Simulation summary

1. WN (space group P6₃mc, #186): r²SCAN+SOC mean density of states in a window of roughly ±0.4 eV centred on EF 0.353 states/eV per atom
2. LaHgHfAs3 (space group P21/m): optB86b-vdW mean density of states in a window of roughly ±0.4 eV centred on EF 0.267 states/eV per atom
3. ordered Hf₀.₅Zr₂.₅Rh₂Cu (space group I4mm, #107), +4.5% biaxial strain parallel to (110): DFT-LDA mean density of states in a window of roughly ±0.4 eV centred on EF 0.920 states/eV per atom
4. Mg₄Ag₃RbSb₄ (space group I4mm, #107): HSE06 hybrid DFT mean density of states in a window of roughly ±0.4 eV centred on EF 0.167 states/eV per atom
5. CoV (space group Cmmm, #65): AM05 mean density of states in a window of roughly ±0.4 eV centred on EF 1.198 states/eV per atom
6. antiperovskite InLa₃N (space group Pm3̄m, #221): DFT-LDA mean density of states in a window of roughly ±0.4 eV centred on EF 0.559 states/eV per atom
7. Nb₂Ta (space group P4/mmm, #123): optB88-vdW mean density of states in a window of roughly ±0.4 eV centred on EF 1.419 states/eV per atom
8. Cu₂Sr₃O₅ (space group Immm, #71): DFT (PBEsol) mean density of states in a window of roughly ±0.4 eV centred on EF 0.195 states/eV per atom, isotropic shear modulus μ (Hill approximation) 63.51 GPa, aggregate Young's modulus Y (VRH) 160.4 GPa, νH 0.263, vL (polycrystal) 5.884 km/s, shear sound speed (polycrystalline) 3.336 km/s
9. AgCuMgCa₃ (space group I4/mmm, #139): r2SCAN meta-GGA mean density of states in a window of roughly ±0.4 eV centred on EF 0.691 states/eV per atom, maximum zone-centre vibrational frequency of the computational cell 205.1 1/cm, energy relative to the composition-weighted average of Ca₃MgAg₂ and Ca₃MgCu₂ in their P4/mmm forms 6.778 meV per atom
10. RuMn₃Y₂Si₄ (space group C222, #21): DFT (PBEsol) (remark: doubtful: it relaxed to a cell whose proportions differ from the given one's by over 8%) mean density of states in a window of roughly ±0.4 eV centred on EF 0.618 states/eV per atom, near-EF spin polarization -19.08 %, isotropic shear modulus μ (Hill approximation) 75.43 GPa, aggregate Young's modulus Y (VRH) 193.6 GPa, maximum zone-centre vibrational frequency of the computational cell 422.8 1/cm, maximum spin magnetic moment on a single atom 2.260 μ_B
11. Au: DFT-LDA mean density of states in a window of roughly ±0.4 eV centred on EF 0.319 states/eV per atom
12. Ti₃C₂Ge (space group P6₃/mmc, #194), -1.6% biaxial strain parallel to (0001): r2SCAN meta-GGA mean density of states in a window of roughly ±0.4 eV centred on EF 0.307 states/eV per atom, strain energy Es 8.585 meV per atom, mean in-plane stress (negative in compression) -7.098 GPa
13. Pt2AgB (space group Cmmm): HSE06 hybrid DFT mean density of states in a window of roughly ±0.4 eV centred on EF 0.257 states/eV per atom
14. hexagonal PbPt: DFT (PBEsol) mean density of states in a window of roughly ±0.4 eV centred on EF 0.468 states/eV per atom, maximum zone-centre vibrational frequency of the computational cell 167.7 1/cm
15. Nb3Rh (space group Pm-3n): LDA (VWN) mean density of states in a window of roughly ±0.4 eV centred on EF 0.939 states/eV per atom
16. Ta2NbCN2 (space group Ama2): HSE06 hybrid DFT mean density of states in a window of roughly ±0.4 eV centred on EF 0.173 states/eV per atom
17. HfCuO₃ (space group R3c, #161): mBEEF mean density of states in a window of roughly ±0.4 eV centred on EF 0.327 states/eV per atom, near-EF spin polarization -97.95 %, maximum spin magnetic moment on a single atom 0.644 μ_B
18. Nb3AlCN (space group P-3m1): r2SCAN meta-GGA mean density of states in a window of roughly ±0.4 eV centred on EF 0.414 states/eV per atom
19. NiPt₂Fe₃ (space group P4/mmm, #123): HSE06 hybrid DFT (remark: doubtful: the cells may be in different spin or electronic states, so their differences needn't come from the stated change) mean density of states in a window of roughly ±0.4 eV centred on EF 0.308 states/eV per atom, near-EF spin polarization -37.40 %, maximum spin magnetic moment on a single atom 3.522 μ_B
20. SnAs4Se7 (space group P-3m1), on the lattice of SnSb4Se7: r2SCAN meta-GGA mean density of states in a window of roughly ±0.4 eV centred on EF 0.263 states/eV per atom
21. Lu₂Ba₃O₇ (space group I4/mmm, #139), -1% biaxial strain parallel to (110): HSE06 hybrid DFT mean density of states in a window of roughly ±0.4 eV centred on EF 0.642 states/eV per atom, strain energy Es 1.862 meV per atom, mean in-plane stress (negative in compression) -1.852 GPa
22. L12-ordered Pt₃Co: HSE06 hybrid DFT mean density of states in a window of roughly ±0.4 eV centred on EF 0.534 states/eV per atom, near-EF spin polarization -0.17 %, maximum spin magnetic moment on a single atom 2.505 μ_B [lab value: ordered moment 1.64 μB (Cu3Au type, for Co, atomically ordered)]
23. CoNi2Ga (space group P4/mmm): vdW-DF-cx mean density of states in a window of roughly ±0.4 eV centred on EF 1.223 states/eV per atom, near-EF spin polarization -61.00 %, maximum spin magnetic moment on a single atom 1.297 μ_B
24. LaZrBi (space group P4/nmm): r2SCAN meta-GGA mean density of states in a window of roughly ±0.4 eV centred on EF 0.889 states/eV per atom
25. Zr6InGa2N3 (space group C2/m): DFT (PBEsol) mean density of states in a window of roughly ±0.4 eV centred on EF 0.391 states/eV per atom, isotropic shear modulus μ (Hill approximation) 76.72 GPa, aggregate Young's modulus Y (VRH) 196.4 GPa, νH 0.280, vL (polycrystal) 5.899 km/s, shear sound speed (polycrystalline) 3.262 km/s
26. SnAgAu (space group Imm2, #44): vdW-DF3-opt2 mean density of states in a window of roughly ±0.4 eV centred on EF 0.364 states/eV per atom
27. ordered Hf₃Sc₀.₅In₀.₅N (space group Amm2, #38): HSE12 mean density of states in a window of roughly ±0.4 eV centred on EF 0.368 states/eV per atom, energy relative to the composition-weighted average of Hf₃InN and Hf₃ScN in their Cmcm forms 18.20 meV per atom
28. PtNi₃La₄Si₄ (space group C2, #5): DFT (PBEsol) mean density of states in a window of roughly ±0.4 eV centred on EF 0.759 states/eV per atom, isotropic shear modulus μ (Hill approximation) 34.74 GPa, aggregate Young's modulus Y (VRH) 93.87 GPa, maximum zone-centre vibrational frequency of the computational cell 329.7 1/cm, energy relative to the composition-weighted average of LaNiSi and LaPtSi in their I41md forms 0.914 meV per atom, νH 0.351
29. CuAlO2 (space group I-42d): DFT (PBEsol) mean density of states in a window of roughly ±0.4 eV centred on EF 0.648 states/eV per atom, maximum zone-centre vibrational frequency of the computational cell 775.5 1/cm
30. SnGaCuZr (space group P1̄, #2): LDA (VWN) mean density of states in a window of roughly ±0.4 eV centred on EF 0.363 states/eV per atom
31. MoIr (space group P4/mmm): DFT (PBEsol) mean density of states in a window of roughly ±0.4 eV centred on EF 0.611 states/eV per atom
32. Hf2NbRh6Zn3 (space group Immm), -1.5% uniaxial strain along [010]: DFT-LDA mean density of states in a window of roughly ±0.4 eV centred on EF 0.464 states/eV per atom